DFT results

According to r2SCAN with spin–orbit coupling, CoAuS2 (P63/mmc) has a hole-band spin splitting of 0.00 meV, a valence-band linear Rashba/Dresselhaus spin-splitting coefficient of 0.00 eV Å, an energy separation of the spin-split conduction bands of 0.00 meV and a spin-splitting strength α in the conduction band of 0.00 eV Å.
At the r2SCAN with spin–orbit coupling level, monoclinic K2Te4O9 (P21/c) shows a hole-band spin splitting of 0.00 meV, a valence-band linear Rashba/Dresselhaus spin-splitting coefficient of 0.00 eV Å, an energy separation of the spin-split conduction bands of 0.00 meV and a spin-splitting strength α in the conduction band of 0.00 eV Å.
At the r2SCAN with spin–orbit coupling level, trigonal BaGaNpO6 (P312) shows a hole-band spin splitting of 230 meV, an energy separation of the spin-split conduction bands of 38 meV and a spin-splitting strength α in the conduction band of 0.12 eV Å.
At the r2SCAN with spin–orbit coupling level, CsK4Cl5 (Immm) shows a hole-band spin splitting of 0.00 meV, a valence-band linear Rashba/Dresselhaus spin-splitting coefficient of 0.00 eV Å, an energy separation of the spin-split conduction bands of 0.00 meV and a spin-splitting strength α in the conduction band of 0.00 eV Å.
According to r2SCAN with spin–orbit coupling, Pb2InI5 (I4/mcm) has a hole-band spin splitting of 0.00 meV, a valence-band linear Rashba/Dresselhaus spin-splitting coefficient of 0.00 eV Å, an energy separation of the spin-split conduction bands of 0.00 meV and a spin-splitting strength α in the conduction band of 0.00 eV Å.
According to r2SCAN with spin–orbit coupling, monoclinic Sr2Ga2SiO7 (P21) has a hole-band spin splitting of 5 meV and an energy separation of the spin-split conduction bands of 0.00 meV.
At the r2SCAN with spin–orbit coupling level, LiZnI3 (P-1) shows a hole-band spin splitting of 0.00 meV, a valence-band linear Rashba/Dresselhaus spin-splitting coefficient of 0.00 eV Å, an energy separation of the spin-split conduction bands of 0.00 meV and a spin-splitting strength α in the conduction band of 0.00 eV Å.
According to r2SCAN with spin–orbit coupling, BaCaMgF6 (P-31c) has a hole-band spin splitting of 0.00 meV, a valence-band linear Rashba/Dresselhaus spin-splitting coefficient of 0.00 eV Å, an energy separation of the spin-split conduction bands of 0.00 meV and a spin-splitting strength α in the conduction band of 0.00 eV Å.
According to r2SCAN with spin–orbit coupling, In2Sn3Br8 (C2/m) has a hole-band spin splitting of 0.00 meV, a valence-band linear Rashba/Dresselhaus spin-splitting coefficient of 0.00 eV Å, an energy separation of the spin-split conduction bands of 0.00 meV and a spin-splitting strength α in the conduction band of 0.00 eV Å.
At the r2SCAN with spin–orbit coupling level, monoclinic BaPdO3 (C2/m) shows a hole-band spin splitting of 0.00 meV, a valence-band linear Rashba/Dresselhaus spin-splitting coefficient of 0.00 eV Å, an energy separation of the spin-split conduction bands of 0.00 meV and a spin-splitting strength α in the conduction band of 0.00 eV Å.
At the r2SCAN with spin–orbit coupling level, monoclinic Sr2(SeO4)F2 (C2/c) shows a hole-band spin splitting of 0.00 meV, a valence-band linear Rashba/Dresselhaus spin-splitting coefficient of 0.00 eV Å, an energy separation of the spin-split conduction bands of 0.00 meV and a spin-splitting strength α in the conduction band of 0.00 eV Å.
At the r2SCAN with spin–orbit coupling level, orthorhombic YCuGeSe3 (Cmcm) shows a hole-band spin splitting of 0.00 meV, a valence-band linear Rashba/Dresselhaus spin-splitting coefficient of 0.00 eV Å, an energy separation of the spin-split conduction bands of 0.00 meV and a spin-splitting strength α in the conduction band of 0.00 eV Å.
According to r2SCAN with spin–orbit coupling, monoclinic C16H21NO2 (P21) has a hole-band spin splitting of 0.00 meV and an energy separation of the spin-split conduction bands of 0.00 meV.
According to r2SCAN with spin–orbit coupling, monoclinic Cs2KInI4 (P2/m) has a hole-band spin splitting of 0.00 meV, a valence-band linear Rashba/Dresselhaus spin-splitting coefficient of 0.00 eV Å, an energy separation of the spin-split conduction bands of 0.00 meV and a spin-splitting strength α in the conduction band of 0.00 eV Å.
At the r2SCAN with spin–orbit coupling level, orthorhombic Th3MoN6 (Cmc21) shows a hole-band spin splitting of 36 meV and an energy separation of the spin-split conduction bands of 0.00 meV.
According to r2SCAN with spin–orbit coupling, triclinic C4H12O14P2Zn (P-1) has a hole-band spin splitting of 0.00 meV, a valence-band linear Rashba/Dresselhaus spin-splitting coefficient of 0.00 eV Å, an energy separation of the spin-split conduction bands of 0.00 meV and a spin-splitting strength α in the conduction band of 0.00 eV Å.
According to r2SCAN with spin–orbit coupling, C14H15NO2 (P-1) has a hole-band spin splitting of 0.00 meV, a valence-band linear Rashba/Dresselhaus spin-splitting coefficient of 0.00 eV Å, an energy separation of the spin-split conduction bands of 0.00 meV and a spin-splitting strength α in the conduction band of 0.00 eV Å.
According to r2SCAN with spin–orbit coupling, triclinic C6H12N2O7P2 (P-1) has a hole-band spin splitting of 0.00 meV, a valence-band linear Rashba/Dresselhaus spin-splitting coefficient of 0.00 eV Å, an energy separation of the spin-split conduction bands of 0.00 meV and a spin-splitting strength α in the conduction band of 0.00 eV Å.
According to r2SCAN with spin–orbit coupling, K2AgInF6 (R-3) has a hole-band spin splitting of 0.00 meV, a valence-band linear Rashba/Dresselhaus spin-splitting coefficient of 0.00 eV Å, an energy separation of the spin-split conduction bands of 0.00 meV and a spin-splitting strength α in the conduction band of 0.00 eV Å.
At the r2SCAN with spin–orbit coupling level, monoclinic TlPb2LaS4 (P2/m) shows a hole-band spin splitting of 0.00 meV, a valence-band linear Rashba/Dresselhaus spin-splitting coefficient of 0.00 eV Å, an energy separation of the spin-split conduction bands of 0.00 meV and a spin-splitting strength α in the conduction band of 0.00 eV Å.
According to r2SCAN with spin–orbit coupling, trigonal NaZnInCl6 (P-31c) has a hole-band spin splitting of 0.00 meV, a valence-band linear Rashba/Dresselhaus spin-splitting coefficient of 0.00 eV Å, an energy separation of the spin-split conduction bands of 0.00 meV and a spin-splitting strength α in the conduction band of 0.00 eV Å.
At the r2SCAN with spin–orbit coupling level, tetragonal MgZnPo2 (I-42d) shows a hole-band spin splitting of 0.00 meV, an energy separation of the spin-split conduction bands of 0.00 meV and a spin-splitting strength α in the conduction band of 0.07 eV Å.
At the r2SCAN with spin–orbit coupling level, trigonal RbAuGa2Br8 (P-3) shows a hole-band spin splitting of 0.00 meV, a valence-band linear Rashba/Dresselhaus spin-splitting coefficient of 0.00 eV Å, an energy separation of the spin-split conduction bands of 0.00 meV and a spin-splitting strength α in the conduction band of 0.00 eV Å.
At the r2SCAN with spin–orbit coupling level, orthorhombic Al2GeO5 (Cmcm) shows a hole-band spin splitting of 0.00 meV, a valence-band linear Rashba/Dresselhaus spin-splitting coefficient of 0.00 eV Å, an energy separation of the spin-split conduction bands of 0.00 meV and a spin-splitting strength α in the conduction band of 0.00 eV Å.